Simulation summary

Task: estimate the DFT (PBEsol) result for tetragonal VPb2O4 (I4/mmm) (remark: doubtful: the cell is unstable against strain in DFT).
Answer: elastic stiffness coefficient c11 247.0 GPa, elastic stiffness coefficient c12 110.8 GPa, elastic stiffness coefficient c13 98.71 GPa, elastic stiffness coefficient c33 199.3 GPa and elastic stiffness coefficient c44 -188.2 GPa

Q: What does BEEF-vdW give for cubic ordered In0.75Ga0.25 (Pm-3m) (remark: doubtful: the cell is unstable against strain in DFT)?
A: The elastic stiffness coefficient c11 is 28.45 GPa, the elastic stiffness coefficient c12 is 32.31 GPa and the elastic stiffness coefficient c44 is 6.90 GPa.

Task: estimate the DFT (PBEsol) result for tetragonal Li5LaF8 (I-4m2) (remark: doubtful: the cell is unstable against strain in DFT).
Answer: elastic stiffness coefficient c11 102.3 GPa, elastic stiffness coefficient c12 36.36 GPa, elastic stiffness coefficient c13 54.77 GPa, elastic stiffness coefficient c33 126.9 GPa and elastic stiffness coefficient c44 28.03 GPa

Task: estimate the DFT (PBEsol) result for tetragonal NiTa3 (P4/mmm) (remark: doubtful: the cell is unstable against strain in DFT).
Answer: elastic stiffness coefficient c11 269.0 GPa, elastic stiffness coefficient c12 183.8 GPa, elastic stiffness coefficient c13 179.0 GPa, elastic stiffness coefficient c33 312.8 GPa and elastic stiffness coefficient c44 55.67 GPa

Q: What does MACE-MPA-0 (machine-learned potential) give for hexagonal Nb2Hf (P-6m2)?
A: The elastic stiffness coefficient c11 is 197.6 GPa, the elastic stiffness coefficient c12 is 131.1 GPa, the elastic stiffness coefficient c13 is 115.1 GPa, the elastic stiffness coefficient c33 is 204.8 GPa and the elastic stiffness coefficient c44 is -7.17 GPa.

Q: What does MACE-MPA-0 (machine-learned potential) give for cubic GaNiPdHf (F-43m)?
A: The elastic stiffness coefficient c11 is 148.1 GPa, the elastic stiffness coefficient c12 is 153.3 GPa and the elastic stiffness coefficient c44 is 28.32 GPa.

Q: What does SevenNet-l3i5 (machine-learned potential) give for rhombohedral CuNaSc2O4 (R-3m) (1 + 1 superlattice)?
A: The elastic stiffness coefficient c11 is 182.3 GPa, the elastic stiffness coefficient c12 is 60.22 GPa, the elastic stiffness coefficient c13 is 50.94 GPa, the elastic stiffness coefficient c33 is 269.4 GPa and the elastic stiffness coefficient c44 is -159.6 GPa.

Task: estimate the PET-OMAD-S (machine-learned potential) result for Rb2YGaBr6 (R-3) (remark: doubtful: the cell is unstable against strain in DFT).
Answer: elastic stiffness coefficient c11 25.38 GPa, elastic stiffness coefficient c12 17.84 GPa, elastic stiffness coefficient c13 11.08 GPa, elastic stiffness coefficient c33 15.94 GPa and elastic stiffness coefficient c44 -8.25 GPa

Task: estimate the HSEsol result for tetragonal CuNa2AsS4 (I-42m) (remark: doubtful: the cell is unstable against strain in DFT).
Answer: elastic stiffness coefficient c11 51.39 GPa, elastic stiffness coefficient c12 38.73 GPa, elastic stiffness coefficient c13 30.54 GPa, elastic stiffness coefficient c33 78.49 GPa and elastic stiffness coefficient c44 -3.91 GPa

Q: What does PET-MAD-S 1.6 (machine-learned potential) give for tetragonal Pt4Sb (I4/m) (remark: doubtful: the cell is unstable against strain in DFT)?
A: The elastic stiffness coefficient c11 is 198.2 GPa, the elastic stiffness coefficient c12 is 171.5 GPa, the elastic stiffness coefficient c13 is 150.2 GPa, the elastic stiffness coefficient c33 is 192.2 GPa and the elastic stiffness coefficient c44 is 34.70 GPa.

Task: estimate the DFT (PBEsol) result for rhombohedral CdBa2TeO6 (R-3) (remark: doubtful: the cell is unstable against strain in DFT).
Answer: elastic stiffness coefficient c11 139.5 GPa, elastic stiffness coefficient c12 136.6 GPa, elastic stiffness coefficient c13 85.24 GPa, elastic stiffness coefficient c33 192.2 GPa and elastic stiffness coefficient c44 32.64 GPa

Task: estimate the DFT-LDA result for tetragonal SbSeO (I4/mmm).
Answer: elastic stiffness coefficient c11 142.9 GPa, elastic stiffness coefficient c12 86.70 GPa, elastic stiffness coefficient c13 55.83 GPa, elastic stiffness coefficient c33 120.4 GPa and elastic stiffness coefficient c44 -104.2 GPa